{"compound": "Pb5Sn2Se7", "space_group": "C2/m", "system": "(010) surface, 13.4 Å film", "method": "DFT-PBEsol", "electron affinity (EA) [eV]": 3.8}
{"compound": "Au2 Ge2 La1", "space_group": "#139", "system": "Ni_Au center, substituted fraction x = 1/10", "method": "DFT-r2SCAN", "density of states N(E) averaged over approximately E_F ± 0.4 eV [states/eV per atom]": 0.309}
{"compound": "fluorite plutonium dioxide", "system": "neutral V_O center, supercell size: 24 atoms", "method": "DFT-r2SCAN", "net magnetic moment of the simulation cell (spin only) [Bohr magnetons]": 34, "largest on-site spin moment [Bohr magnetons]": 4.472}
{"compound": "ordered GaP0.125As0.875", "space_group": "#146", "system": "Te_As center (site 1 of 3), substituted fraction x = 1/14", "method": "DFT-HSE06", "calculated E_gap (HOMO-LUMO) [eV]": 0.000}
{"compound": "Al5 Ni3 Pt2", "space_group": "#123", "system": "(110) slab, 6.3 Å thick", "method": "DFT-PBEsol", "surface energy γ [J m-2]": 1.5}
{"compound": "Au1 Pt4", "system": "(101)-oriented film, approx. thickness: 10 Å, orientation: {531} (parent cubic basis), substitution: Ni for outermost Pt", "method": "DFT-HSE06", "remark": "doubtful", "E_vac − E_F [eV]": 4.7}
{"compound": "Cu1 La2 Si1", "space_group": "#160", "method": "PET-OMAD-S (machine-learned potential)", "remark": "doubtful: it relaxed to a cell whose proportions differ from the given one's by over 8%", "wavenumber of the lowest-lying optical phonon at the Brillouin zone centre (negative if imaginary) [cm⁻¹]": 93.43}
{"compound": "Ag1 In2 P1 Se2", "space_group": "#119", "method": "MS1", "remark": "doubtful: it includes the strain energy of another functional's geometry", "formation energy from the elements [eV atom⁻¹]": -0.3}
{"compound": "ScIr2In", "space_group": "P4/mmm", "system": "neutral Ir vacancy, 32-atom cell, from the pure elements", "method": "vdW-DF-cx", "remark": "doubtful: it includes the strain energy of another functional's geometry", "E_f [eV]": 1.5}
{"compound": "Zn5SSe3Te", "space_group": "R3m", "system": "(11-20) surface, 8.0 Å film", "method": "DFT-r2SCAN", "IP [eV]": 5.8}
{"compound": "TaNb2Si2", "space_group": "P4/mbm", "system": "neutral Ta vacancy, 30-atom cell", "method": "DFT (LDA)", "density of states N(E) averaged over approximately E_F ± 0.4 eV [states/eV per atom]": 0.455}
{"compound": "Cu5 Sn1", "space_group": "#155", "method": "r2SCAN+SOC", "density of states N(E) averaged over approximately E_F ± 0.4 eV [states/eV per atom]": 0.280}
{"compound": "ceria (CeO2)", "space_group": "Fm-3m", "system": "(111) surface, 9.3 Å film", "method": "r2SCAN+D4", "surface energy γ [J m-2]": 1.0, "measured": "CeO2 (Fm-3m): mean surface energy 0.86 J/m² (surface enthalpy, hydrated surface, averaged over facets, calorimetry on nanoparticles)"}
{"compound": "2H-silicon carbide", "system": "Rh_Si center, substituted fraction x = 1/36", "method": "DFT-HSE06", "calculated E_gap (HOMO-LUMO) [eV]": 0.000}
{"compound": "Au1 Nb1", "space_group": "#67", "method": "DFT-HSE06", "density of states N(E) averaged over approximately E_F ± 0.4 eV [states/eV per atom]": 0.517}
{"compound": "Ir1 Y1 Zn1", "space_group": "#63", "method": "r2SCAN+SOC", "density of states N(E) averaged over approximately E_F ± 0.4 eV [states/eV per atom]": 0.466}
{"compound": "Ba2 Bi1 Li2 Sb1", "space_group": "#187", "system": "(11-20) slab, 12.3 Å thick", "method": "DFT-HSE06", "nearest-neighbor distance averaged over all atoms [angstrom]": 2.995, "slab thickness between the outermost nuclei [angstrom]": 9.929, "closest atom–atom distance [angstrom]": 2.638}
{"compound": "Ba4 S2 Sb1", "space_group": "#11", "method": "DFT-r2SCAN", "lattice constant a [angstrom]": 4.730, "length of lattice vector b [angstrom]": 15.31, "unit-cell parameter c [angstrom]": 7.855}
{"compound": "Ag1 F4 Fe1", "space_group": "#63", "system": "Mn_Fe center, substituted fraction x = 1/6", "method": "DFT-r2SCAN", "remark": "not the ground state", "lattice constant a [angstrom]": 3.902, "length of lattice vector b [angstrom]": 11.18, "unit-cell parameter c [angstrom]": 7.535, "average distance from the dopant site to its 6 nearest neighbors [angstrom]": 1.936, "per-atom volume change ΔV/V_0 [%]": -0.040}
{"compound": "ordered InP0.4As0.2Sb0.4", "space_group": "#8", "system": "Si_P center, substituted fraction x = 1/6", "method": "DFT-r2SCAN", "remark": "doubtful", "substitutional energy [eV]": 1.4}
{"compound": "B2 Fe1 Rh5 Sc2", "space_group": "#127", "system": "Zr_Sc center, substituted fraction x = 1/8", "method": "DFT-r2SCAN", "density of states N(E) averaged over approximately E_F ± 0.4 eV [states/eV per atom]": 0.364, "spin polarization P close to the Fermi level [%]": -19.63, "net magnetic moment of the simulation cell (spin only) [Bohr magnetons]": 18.48, "largest on-site spin moment [Bohr magnetons]": 3.496}
{"compound": "Ca3InN3", "space_group": "P63/m", "method": "DFT-r2SCAN", "volume per atom [Å³/atom]": 17}
{"compound": "B2 MnPd", "space_group": "#221", "system": "Fe_Mn center, substituted fraction x = 1/16", "method": "DFT-HSE06", "density of states N(E) averaged over approximately E_F ± 0.4 eV [states/eV per atom]": 0.411, "spin polarization P close to the Fermi level [%]": 9.08, "largest on-site spin moment [Bohr magnetons]": 4.542}
{"compound": "Al1 As2 Hf4 Zr2", "space_group": "#38", "method": "DFT-r2SCAN", "formation energy from the elements [eV atom⁻¹]": -0.7}